{"formula": "Mo(110), with half a layer of O in threefold hollows (2×1)", "case": "one impact of a neutral 25 eV Xe atom, incident along the normal, on a line that passes 0.97 Å from Mo 0.1 Å below the top and 1.70 Å from Mo at the top, slab at 0 K, depths below the host's highest atom, negative above it", "xc": "r2SCAN molecular dynamics", "remark": "one trajectory, not a mean", "projectile depth d(t = 61.2 fs) [Å]": -1.19, "projectile depth d(t = 103.1 fs) [Å]": -1.04, "projectile depth d(t = 187.1 fs) [Å]": -1.85, "projectile depth d(t = 268.1 fs) [Å]": -3.06, "projectile depth d(t = 340.1 fs) [Å]": -4.30, "projectile depth d(t = 412.1 fs) [Å]": -5.49}
{"formula": "cadmium selenide", "sg": "F-43m", "case": "cleavage along the (100) plane, split across an interplanar gap of 1.53 Å, exposing selenium on one face and cadmium on the opposite face", "xc": "r²SCAN", "unrelaxed separation energy at an opening displacement of 1.05 Å [J/m^2]": 1.195, "unrelaxed separation energy at an opening displacement of 1.4 Å [J/m^2]": 1.731, "unrelaxed separation energy at an opening displacement of 1.9 Å [J/m^2]": 2.282, "unrelaxed separation energy at an opening displacement of 2.6 Å [J/m^2]": 2.650, "unrelaxed separation energy at an opening displacement of 3.6 Å [J/m^2]": 2.800}
{"formula": "reaction Ni(EtCp)2(g) + 7/4 HCHO(g) → Ni(s) + 9/4 cyclo[C(CHCH3)CHCHCHCH](g) + 7/4 H2O(g)", "xc": "ωB97M(2) with measured sublimation enthalpies", "remark": "the same calculation in ωB97M-V missed its lab check", "reaction enthalpy at 298 K [eV]": 0.58}
{"formula": "zero-bias junction of FE ZrO2(001) (Pca2_1) with Ti-terminated TiN(111) on both sides", "case": "8 cation planes thick, rock-salt TiN strained to fit the film, abrupt single-domain model, polarization counted from cubic fluorite, with 1/2 O added for each outermost cation at its top interface, polarized toward the top interface", "xc": "RPBE on r2SCAN+rVV10 geometries", "remark": "not checked against measurements; includes any change in the interface's reconstruction", "ΔE vs. stoichiometric interface (ref. O2, 0 K, no correction) [eV per O added]": -4.88}
{"formula": "outward O diffusion at Ru(0001)", "case": "O coverage 15.7 atoms/nm² (9 per cell), most weakly bound atom moving from its most stable subsurface site (depth ≤ 2.15 Å) to its most stable surface site, the rest staying adsorbed", "xc": "RPBE + harmonic transition-state theory on rescaled rev-vdW-DF2 geometries and vibrations", "remark": "not checked against measurements", "log₁₀(k/s⁻¹) at 200 °C": -12.1, "log₁₀(k/s⁻¹) at 300 °C": -7.7, "log₁₀(k/s⁻¹) at 400 °C": -4.6}
{"formula": "rutile SnO2", "sg": "P42/mnm", "case": "Mn on Sn's site, charge +1, spin 2, about C2v symmetry, nucleus: Mn with 6 O at 1.85 to 2.05 Å, part of the defect and with the most spin", "xc": "DD-PBE0 on HSE06 geometries", "net spin within the atom's Voronoi cell [electrons]": 2.953}
{"formula": "C3≡Si• dangling bond near the Al2O3/4H-SiC(0001) interface", "case": "0.8 Å into the 4H-SiC from interface 1, the Si face, (0001), of 4H-SiC against Al2O3, total charge 0, reaction: Si• + NH3 → Si-NH2 + H", "xc": "r²SCAN", "remark": "one path at one site in one model; an end point may not be fully relaxed; the path dips below its start; not checked against measurements", "E_FS − E_IS [eV]": -0.57}
{"formula": "amorphous Al2O3 with 7.2 F per nm²", "case": "ligand transfer F* + B(CH3)3 → CH3* + BF(CH3)2, which hands CH3 to a top Al atom (originally bonded to 2 O and 2 F), 1.11 nm² cell", "xc": "RPBE//r2SCAN+rVV10", "remark": "not checked against measurements; one patch of a glass that a learned potential made; the surface is metastable, as it has a lower form", "E_ads before reaction (negative = bound) [eV]": 0.29, "ΔE_rxn (separated reactants → separated products) [eV]": 0.26, "ΔE_rxn (separated reactants → adsorbed products, before desorption) [eV]": 0.66, "ΔE_des of the gaseous product [eV]": -0.40}
{"formula": "amorphous In-Ga-Zn-O (In:Ga:Zn = 1:4:1)", "case": "H atom (of a hydroxyl; nearest O at 1.014 and 1.55 Å; its O has Ga at 1.85 Å (which has 4 O), Ga at 2.10 Å (5 O), In at 2.37 Å (5 O)) at interstitial H (charge -1; as a hydroxyl; nearest metals Ga at 2.2 Å, Ga at 2.7 Å, Ga at 2.7 Å, Ga at 2.8 Å and In at 3.0 Å)", "xc": "HSE06 on r2SCAN geometries", "remark": "such values missed their lab check, which had only other elements; a learned potential made the glass; metals trap two of the electrons, and in HSE06 such forms are almost never as stable as charge +1; includes a lasting rearrangement of the glass", "nuclear quadrupole coupling constant C_Q of ²H [MHz]": 0.168, "quadrupolar asymmetry parameter η_Q": 0.08}
{"formula": "AlH(N(CH3)2)2* on Al/Ru-terminated RuAl(110)", "xc": "detailed balance with unit sticking on rev-vdW-DF2", "remark": "this method missed its lab check on binding energies", "lg(k_des/s⁻¹) at T = 200 °C": -17.6, "lg(k_des/s⁻¹) at T = 300 °C": -11.1, "lg(k_des/s⁻¹) at T = 400 °C": -6.6}
{"formula": "amorphous In-Ga-Zn-O (In:Ga:Zn = 3:2:1)", "case": "O atom (bonded to 1 In, 1 Ga and 2 Zn at 1.90 to 2.11 Å), pristine, quenched model 6", "xc": "LAK on r2SCAN geometries", "remark": "such values missed their lab check; a learned potential made the glass", "nuclear quadrupole coupling constant C_Q of ¹⁷O [MHz]": 2.54}
{"formula": "HfCpCl2 adsorbed on Si-terminated HfSi(210) (axes b < c < a)", "xc": "rev-vdW-DF2", "net charge of the adsorbed species by Bader analysis [e]": -0.07, "Δφ on adsorption at 1.07 nm² per adsorbate [eV]": -0.55, "harmonic ν_max of the adsorbate [1/cm]": 3157}
{"formula": "the aqueous oxidation of the Ge-H bond of GeH3-H by H2O2 with HF", "case": "3 further explicit waters, etchant at 1 mol/L, its parts already together, one-step oxidation", "xc": "ωB97M-V/SMD//B3LYP-D4", "remark": "this method missed its lab check", "electronic energy of the reactant complex relative to the isolated reactants [kJ mol⁻¹]": -12.1, "product complex (PC) electronic energy relative to infinitely separated reactants [kJ mol⁻¹]": -392.0}
{"formula": "Ca-doped InP (F-43m, 6.25% of In sites substituted, 1.2×10²¹ cm⁻³)", "case": "periodic dopant array, charge state q = 0, cell fixed to the undoped r2SCAN+rVV10 lattice, no SOC", "xc": "HSE06 on r2SCAN geometries", "remark": "not checked against measurements", "penetration of the Fermi level into the valence band of the impurity-free host with as many holes in a uniform negative background [eV]": 0.289}
{"formula": "zirconium nitride", "sg": "Fm-3m", "case": "Fe interstitial (Fe_i)", "xc": "r²SCAN", "Fe Bader charge [e]": 0.17, "local magnetic moment on Fe [Bohr magnetons]": 0, "trace of the relaxation volume tensor [Å3]": 15.4, "shortest iron-nitrogen distance [Å]": 1.93, "shortest iron-zirconium distance [Å]": 2.03}
{"formula": "complexation reaction [Ga(C2H8N2)2(H2O)2]³⁺ + C2H8N2 = [Ga(C2H8N2)3]³⁺ + 2 H2O in water", "case": "ligand, in any protonation state: ethylenediamine", "xc": "ωB97M-V/SMD//B3LYP-D4 with no outer waters", "remark": "this method missed its lab check; the method's mean absolute error on like measurements is 9.3 log units", "common logarithm of the equilibrium binding constant at 25 °C": 14.3, "Δ_rG⦵(25 °C) [kJ mol⁻¹]": -81.7}
{"formula": "monoclinic hafnium oxide", "sg": "P2_1/c", "case": "Ca–Ti defect pair (Ca_Hf–Ti_Hf), charge -1, spin 1/2, about C1 symmetry, nucleus: O with 3 Hf at 2.15 to 2.18 Å and 1 O at 2.16 Å, with the most spin", "xc": "DD-PBE0 on HSE06 geometries", "remark": "this charge is never the stable one", "a_iso(¹⁷O) [MHz]": -67.3, "¹⁷O anisotropic hfi parameter (A∥ − a)/2 [MHz]": -91.2, "¹⁷O quadrupolar coupling constant C_Q [MHz]": -8.65, "net spin within the atom's Voronoi cell [electrons]": 0.563}
{"formula": "rhombohedral lanthanum aluminate", "sg": "R-3c", "case": "O-site vacancy (V_O), total magnetic moment 1 μB for q = +1 and 0 μB for q = 0", "xc": "DD-r2SCAN", "trap level E_t − E_v (+/0) [eV]": 4.48, "trap depth E_c − E_t (+/0) [eV]": 1.76}
{"formula": "polar orthorhombic (Pca21) HfO2 with Mg on 3.12% of the cation sites and W on 3.12% of the cation sites", "case": "cell relaxed to zero stress, single Hf30MgWO64 SQS, all units switched together via the tetragonal structure", "xc": "DFT-LDA", "remark": "not checked against measurements; the tetragonal structure is no minimum here, so the path may pass by others", "ΔE_sw (switching barrier) [meV per formula unit]": 70.2, "energy of the polarization-reversed state with respect to the starting state, for a fixed dopant arrangement [meV per formula unit]": -0.7, "P_sp (half the switching charge along c) [μC cm⁻²]": 56.5}
{"formula": "Pt2Si", "sg": "I4/mmm", "xc": "r²SCAN", "remark": "not checked against measurements", "area-normalized bulk ballistic conductance G_bal/A along [1-10] at room temperature [×10¹⁵ S/m²]": 0.539}
{"formula": "TaC", "sg": "Fm-3m", "case": "Rh on C's site, rich limits set by the pure elements or spontaneous vacancies, ignoring other compounds", "xc": "r²SCAN", "remark": "not checked against measurements", "Rh impurity formation energy in the Ta-rich limit, referenced to bulk Rh [eV]": 3.44, "Rh impurity formation energy in the C-rich limit, referenced to bulk Rh [eV]": 4.07}
{"formula": "amorphous oxide of In and Ga in the atomic ratio 1:5", "case": "Ga atom (bonded to 4 O; 3.48 Å from the defect) at an O vacancy holding one H (charge +1; as H on metal; the missing O was bonded to 1 In and 2 Ga; nearest metals Ga at 1.6 Å, Ga at 2.0 Å, In at 2.5 Å, Ga at 3.3 Å and Ga at 3.6 Å)", "xc": "r²SCAN", "remark": "such values missed their lab check; a learned potential made the glass", "⁷¹Ga quadrupole coupling C_Q (eQV_zz/h) [MHz]": -14.6, "quadrupolar asymmetry parameter η_Q": 0.75}
{"formula": "the gas-phase dissociative ionization e⁻ + La(OAc)3 → La(OAc)2⁺ + OAc + 2 e⁻", "xc": "B2GP-PLYP-D3(BJ)//ωB97X-D3(BJ)", "remark": "not checked against measurements", "thermochemical reaction threshold ΔE(0 K) [eV]": 10.93}
{"formula": "α-cristobalite SiO2 (101) with silanol number α_OH = 4.9 nm⁻² (single silanols)", "case": "C atom (in C12H34HfN4; bonded to 3 H and N; C-N 1.45 Å) of reacted Hf(NEtMe)4 (turned into C12H34HfN4 (with H2 from the slab, on O)), adsorbate coverage of 0.61 per nm²", "xc": "HSE06 ΔSCF on r2SCAN+rVV10 geometries", "remark": "not checked against measurements; other products may be lower", "core-level shift of C 1s, referenced to C bonded to 3 H and N in isolated Hf(NEtMe)4, mean of 4 such atoms [eV]": 1.33}
{"formula": "polar orthorhombic (Pca21) Hf0.5Zr0.5O2 with Ca on 6.25% of the cation sites and compensating vacancies on 3.12% of the O sites", "case": "(111) epitaxial film, biaxial strain of +2%, alloy modelled by one Hf15Zr15Ca2O62 SQS, spatially uniform switching by oxygen transit through the metal planes, via Pbcm", "xc": "DFT-LDA", "remark": "the same calculation in r2SCAN+rVV10 missed its lab check; real films switch at far lower fields", "theoretical intrinsic coercivity from the steepest slope of the polarization-reversal path, forward [MV/cm]": 19.7, "intrinsic switching field from the maximum slope of the energy path, backward [MV/cm]": 18.9}
{"formula": "carbon", "sg": "Fd-3m", "case": "cleavage fracture along a (111) sheet of H_i defects, H at the cleaved surface after relaxation, H areal density 9.12 nm⁻², i.e. 1 per 2 in-plane primitive cells, uncharged cell, interlayer spacing 1.54 Å at the cut", "xc": "r²SCAN", "H Bader charge [e]": 0.02, "shortest hydrogen-carbon distance [Å]": 1.097, "vertical position of H with respect to the outermost host atom (positive outward) [Å]": 1.10, "local magnetic moment on H [Bohr magnetons]": 0.00}
{"formula": "surface step Si2H6* + F* → SiH3SiH2* + HF* on the Si-terminated TaSi2(10-12) surface carrying 15.7 preadsorbed F per nm²", "case": "periodic surface cell of 1.53 square nanometres", "xc": "r2SCAN+rVV10//rev-vdW-DF2", "remark": "the same calculation in rev-vdW-DF2 missed its lab check on clean surfaces' barriers; the layer has a lower arrangement that the search missed; the surface itself rearranges; the layer rearranges into a lower form than its reference; the search may have missed a lower arrangement of the layer; may include a further rebuilding of the surface; it binds differently on the clean surface", "ΔΔE_TS (covered − clean, each vs. gas phase) [eV]": 0.65}
{"formula": "beta-silicon nitride", "case": "vacancy–H defect pair (V_Si–H_i), total spin moment of 0 μB in the -1 charge state and 1 μB in the -2 charge state, with a metastable structure in the -2 charge state", "xc": "HSE", "remark": "one charge is never the lowest (negative U)", "configuration-coordinate difference ΔQ between the q = -1 and q = -2 equilibrium geometries [amu^½ Å]": 3.91, "largest single-atom relaxation between charge states -1 and -2 [Å]": 0.87}
{"formula": "wurtzite aluminum nitride", "case": "S–Zr defect pair (S_N–Zr_Al), charge 0, spin 1, about C3v symmetry, nucleus: N with 3 Al at 1.83 to 1.87 Å and 1 Zr at 2.12 Å, 2.12 Å from the atom with the most spin, mean of 3 alike", "xc": "HSE", "site-projected net spin of p character (PAW sphere) [electrons]": 0.008}
{"formula": "amorphous oxide of In and Ga in the atomic ratio 3:1", "case": "In atom (bonded to 5 O; to 6 O without the defect; 2.23 Å from the defect) at an O vacancy (charge 0; the missing O was bonded to 3 In; nearest metals In at 1.6 Å, In at 2.2 Å, In at 2.6 Å, In at 2.8 Å and Ga at 3.0 Å)", "xc": "HSE06 on r2SCAN geometries", "remark": "such values missed their lab check, which had only other elements; a learned potential made the glass", "¹¹⁵In quadrupolar coupling constant C_Q [MHz]": -110}
{"formula": "six-coordinate site of α-AlF3(01-12)", "case": "reaction Al(hfac)* + F* + Hhfac(g) → Al(hfac)2* + HF(g) at a top Al atom (originally bonded to 6 F), in-plane supercell area: 1.92 nm2", "xc": "RPBE//r2SCAN+rVV10", "remark": "not checked against measurements; a state may be metastable", "reaction energy of the ligand's uptake [eV]": 1.93}
{"formula": "monoclinic ZrO2", "sg": "P21/c", "case": "Sr on Zr's site, net spin 1 μB at charge -1 and 0 μB at charge -2", "xc": "DD-r2SCAN + one-dimensional multiphonon theory with HSE06 coupling", "remark": "one charge is never the lowest (negative U); the host also self-traps holes; from an extrapolated curve; near or past the s-wave limit, so it only shows fast capture; such values missed their lab check badly, and real capture can be far faster", "direct multiphonon hole capture cross-section at room temperature, charge state -2 [cm²]": 1e-13}